the third intermediate in the aqueous oxidation of the In-N bond of In(OH)2(H2O)-NH2 (a cluster model of InN) by Br2, 3 further explicit waters, etchant at 1 mol/L, multistep oxidation; at this point: with the bond whole and a new group other than water on the metal after the oxidant has split; ωB97M-V/SMD//B3LYP-D4; In-Br WBO (newly formed bond): 0.67
isolated Zn atom adsorbed at the B-type ledge of Hf(0001) (triangular microfacet geometry); DFT-PBEsol; first-neighbor distance to Hf at the foot of the step: 2.70 Å; Hirshfeld spin moment, absolute value, at the step's foot: 0.00 Bohr magnetons
GaN, Mo(i) center, charge +3, spin 3/2, about Cs symmetry, nucleus: Ga with 4 N at 1.81 to 2.07 Å and 1 Mo at 2.44 Å, 2.44 Å from the atom with the most spin, mean of 2 alike; DFT-HSE06; ⁶⁹Ga quadrupolar coupling constant C_Q: -65.0 MHz; asymmetry of the EFG tensor: 0.19; atomic spin population (Voronoi partitioning): 0.028 electrons; s-orbital spin population in the atom's PAW sphere: -0.005 electrons; atomic d spin population ρ_d (PAW sphere): 0.018 electrons
non-crystalline InGaZnO4, reaction Ga-O + NH3 → Ga-NH2 + H-O of one molecule with one Ga-O bond, one site chosen for a low-lying TS, bond length 2 Å, attacked Ga neighbors: 5 O, leaving O neighbors: 2 Ga + 2 In, angles to the bond: 93°, 100°, 121°; rev-vdW-DF2 on r2SCAN+rVV10 geometries (remark: not checked against measurements; a learned potential made the glass; other bonds change too; the search is unsure in glasses with a metal); energy of the unreacted molecule adjacent to the bond vs. the isolated molecule and guest-free glass: -0.61 eV